Simulation summary

Q: What does DFT-LDA give for Au2Pb [Fd-3m] (-1.5% biaxial strain in the (001) plane)?
A: The lowest zone-center optical phonon frequency (negative if imaginary) is -31.87 cm^-1.

Task: estimate the r²SCAN result for Fe2Ru9Cu [P4/mmm, No. 123] (remark: doubtful).
Answer: volume per atom 13 Å³ per atom

Q: What does HSE give for Fe2CoPdNi4 [P4/mmm, No. 123]?
A: The magnetic moment per atom is 1.5 Bohr magnetons per atom.

Q: What does evGW0@PBEsol give for CuAgAs2O4 [P1, No. 1]?
A: The computed band gap is 3.7 eV.

Task: estimate the rev-vdW-DF2 result for Mo3Se4Te2 [P-6m2].
Answer: enthalpy of formation -0.5 eV/atom

Q: What does r2SCAN+D3(BJ)-ATM give for PdAu6Sn [I4/mmm] (on the lattice of PdAu6Ga)?
A: The mean density of states in a window of roughly ±0.2 eV centred on E_F is 0.230 states/eV per atom.

Task: estimate the HSE result for MnZn2WO6 [P1] (spins up-up-down).
Answer: magnetic moment per atom 0.2 Bohr magnetons per atom

Task: estimate the WC result for 9R-ZnS.
Answer: bulk modulus 71 GPa
As measured, ZnS (phase not stated) has a bulk modulus of 77.6 GPa.

Task: estimate the WC result for Sc3O4Br [P4/mmm, No. 123] (remark: doubtful).
Answer: electron effective mass m* 0.97 m_e

Task: estimate the GGA-PBEsol result for Cu2SnSiP4 [Ama2, No. 40].
Answer: energy relative to the I-4 ordering 8.879 meV/atom

Q: What does HSE give for Ca2MnSbO6 [C2/m] (+1.2% shear strain between [001] and [010]) (remark: not the ground state)?
A: The computed band gap is 2.6 eV.

Task: estimate the DFT-LDA result for Fe3SnSe2 [P63/mmc, No. 194].
Answer: mean density of states in a window of roughly ±0.4 eV centred on E_F 0.785 states/eV per atom, DOS spin polarization near E_F -21.69 %, Voigt–Reuss–Hill shear modulus 24.38 GPa, Young's modulus (Voigt–Reuss–Hill average) 64.30 GPa, c11 186.3 GPa and c12 124.4 GPa

Q: What does GGA-PBEsol give for ZrOsCoGa [F-43m] (remark: without LO-TO splitting)?
A: The highest optical phonon frequency at Γ is 228 cm^-1.

Task: estimate the GGA-PBEsol result for Mg2Ge3ZnS6 [P2/m, No. 10].
Answer: volume per atom 18 Å³ per atom

Task: estimate the r²SCAN result for ordered SnS0.4Te0.6 [R-3m, No. 166].
Answer: enthalpy of formation -0.3 eV/atom

Task: estimate the SevenNet-l3i5 (machine-learned potential) result for Zn7Cu [Fmmm, No. 69] ((010)-plane biaxial strain: -4.5%).
Answer: volume per atom 14 Å³ per atom

Q: What does GGA-PBEsol give for PdAu2In2 [P-3m1]?
A: The volume per atom is 20 Å³ per atom.

Task: estimate the MACE-MPA-0 (machine-learned potential) result for BaPtZn3 [Pm-3m, No. 221] (remark: without LO-TO splitting).
Answer: highest optical phonon frequency at Γ 249 cm^-1

Task: estimate the PBEsol+DMFT result for ZrNbGaC [P-3m1, No. 164] (P3m1 ordering, 0% unlike pairs).
Answer: largest long-lived d-shell local moment in the paramagnetic state 0.077 Bohr magnetons, maximum short-time (τ = 0) d-shell moment 1.697 Bohr magnetons and mass enhancement m*/m 1.042

Q: What does r²SCAN give for La9Fe2Sn3 [P-3m1]?
A: The enthalpy of formation is -0.4 eV/atom.

Q: What does GGA-PBEsol give for Ca2Ge4Se3S3 [P2/m]?
A: The avg. NN distance at the Ge site (6 neighbors) is 2.765 Å.

Q: What does HSE give for Ba4Sn [I4/m]?
A: The mean density of states in a window of roughly ±0.2 eV centred on E_F is 0.721 states/eV per atom, the Voigt–Reuss–Hill shear modulus is 6.67 GPa, the Young's modulus (Voigt–Reuss–Hill average) is 16.77 GPa, the c11 is 13.87 GPa, the c12 is 8.36 GPa and the c13 is 7.81 GPa.

Q: What does GFN1-xTB (tight binding) give for Ti3NbC2N2 [R3m, No. 160] (ε_[11-20] = -3%, uniaxial)?
A: The strain-induced change in total energy is 8.708 meV/atom and the σ (uniaxial, tension positive) is -10.71 GPa.

Q: What does GGA-PBEsol give for Tl2BaCd2Se4 [C2/m, No. 12]?
A: The avg. NN distance at the Tl site (14 neighbors) is 3.771 Å.

Q: What does GGA-PBEsol give for Y3FeGa5 [P-62m]?
A: The magnetic moment per atom is 0.1 Bohr magnetons per atom.

Task: estimate the GGA-PBEsol result for Fe7Mn [Pmmm, No. 47].
Answer: aggregate compressional wave velocity V_P 6.648 km/s, transverse acoustic velocity v_T in polycrystalline form 3.583 km/s and Debye temperature from elastic constants 539.0 K

Task: estimate the PET-OMAD-S (machine-learned potential) result for α-Ta3Ge ((001)-plane biaxial strain: +3%, cell clamped out of plane).
Answer: strain-induced change in total energy 39.51 meV/atom and mean in-plane normal stress in the tension-positive convention 11.65 GPa

Task: estimate the r²SCAN result for TaAu8 [I4/mmm, No. 139].
Answer: mean density of states in a window of roughly ±0.2 eV centred on E_F 0.370 states/eV per atom

Q: What does HSE06+D3 give for SnPt2S4Se2 [P3m1] (+0.75% biaxial strain in the (0001) plane)?
A: The volume per atom is 21 Å³ per atom.

Task: estimate the DFT-LDA result for Ti8InC4 [I4/m, No. 87] (remark: doubtful: it includes the strain energy of another functional's geometry).
Answer: enthalpy of formation -0.8 eV/atom

Task: estimate the rev-vdW-DF2 result for SnPtS4 [P3m1, No. 156] (remark: without LO-TO splitting).
Answer: highest optical phonon frequency at Γ 342 cm^-1

Task: estimate the MS2 result for LiLuNiPb [F-43m, No. 216] ((001)-plane biaxial strain: +0.5%).
Answer: volume per atom 17 Å³ per atom